First-principles data

| formula | system | functional | remark | result |
|---|---|---|---|---|
| t-Hf0.5Zr0.5O2 (100) slab in vacuum (P42/nmc, 8 cation layers) | 3 HF adsorbed on each side of the slab per 37 Å² cell, Hf and Zr on alternating planes, indexed to a 3.6 × 3.6 × 5.2 Å bulk cell | r2SCAN+rVV10 | not checked against measurements; it may have no barrier to the lower form; sensitive to the arrangement of H; only metastable | magnitude of the difference between its faces' vacuum levels 0.51 eV |
| a free-standing (101) film of 8 cation layers cut from monoclinic (P21/c) ZrO2 | with 2 H2O taken up on each face per 42 Å² cell | r2SCAN on r2SCAN+rVV10 geometries | not checked against measurements; sensitive to the arrangement of H | magnitude of the difference between its faces' vacuum levels 0.00 eV |
| theta-Al2O3 (010) slab model (space group C2/m, 10 cation layers, no substrate) | top and bottom surfaces each with 3 H2O added per 64 Å², Miller indices of the 11.8 × 2.9 × 5.6 Å cell | LDA on r2SCAN+rVV10 geometries | not checked against measurements; sensitive to the arrangement of H | magnitude of the difference between its faces' vacuum levels 0.00 eV |
| a free-standing (100) film of 8 cation layers cut from rock salt (Fm-3m) AlN | 2×2 cell, with 2 HF taken up on each face per 32 Å² cell | r2SCAN+rVV10 | not checked against measurements; it may have no barrier to the lower form; sensitive to the arrangement of H; only metastable | magnitude of the difference between its faces' vacuum levels 0.00 eV; change in ionisation energy from the bare film (from the bulk band edge, mean of both faces) 3.01 eV |